Simulation summary

We ran RPBE on Mn at the (11-22)[1-100] symmetric tilt grain boundary in hcp Ru (one solute atom per 0.95 nm²) (remark: the same calculation in r2SCAN missed its lab check) and found that its solute binding energy at the most stable site relative to a substitutional site in bulk Ru, negative if bound is -0.08 eV.

When Ni at the Ru(0001)/β-Si3N4(0001) coincidence interface (solute substitution for Ru at a distance of 1.1 Å from the interface plane, one solute per 1.58 nm², 25:3 surface-cell coincidence, 30° rotation, strain on Si3N4 2.6% and 2.6%) is calculated with r2SCAN meta-GGA (remark: not checked against measurements; an idealized interface, with no sites tried inside the Si3N4), the solute binding energy relative to a substitutional site in bulk Ru, negative if bound is -0.49 eV.

We ran RPBE on Cu-segregated Ru(0001)/TaN(0001) coincidence interface, with TaN in the WC prototype and Ta-terminated (areal solute density 1/1.01 nm⁻², commensurate 16:13 surface cells, θ = 13.9°, ε(TaN) = 2.2%, 2.2%) (remark: not checked against measurements; an idealized interface, with no sites tried inside the TaN) and found that its solute binding energy at the most stable site relative to a substitutional site in bulk Ru, negative if bound is -0.65 eV.

When Ta at the Ru(0001)/TiN(001) coincidence interface (solute replacing the most compressed Ru atom, one per 1.01 nm², 16:11 surface-cell coincidence, 4.3° rotation, strain on TiN 3.1% and -0.2%) is calculated with r2SCAN meta-GGA (remark: not checked against measurements; an idealized interface, with no sites tried inside the TiN), the solute binding energy relative to a substitutional site in bulk Ru, negative if bound is -0.09 eV.

We ran RPBE on cobalt segregated at the Ru(0001)∥N-terminated wz-AlN(000-1) coincidence interface (areal solute density 1/0.76 nm⁻², commensurate 4:3 surface cells, θ = 30°, ε(AlN) = 0.5%, 0.5%) (remark: not checked against measurements; an idealized interface, with no sites tried inside the AlN) and found that its solute binding energy at the most stable site relative to a substitutional site in bulk Ru, negative if bound is -0.29 eV.

We ran r2SCAN meta-GGA on Si at the coincidence interface of Ru(0001) with Al-terminated α-Al2O3(0001) (areal solute density 1/0.76 nm⁻², commensurate 3:1 surface cells, θ = 30°, ε(Al2O3) = -1.6%, -1.6%) (remark: not checked against measurements; an idealized interface, with no sites tried inside the Al2O3; the cell's two interfaces act on each other across the thin layer) and found that its solute binding energy at the most stable site relative to a substitutional site in bulk Ru, negative if bound is -0.58 eV.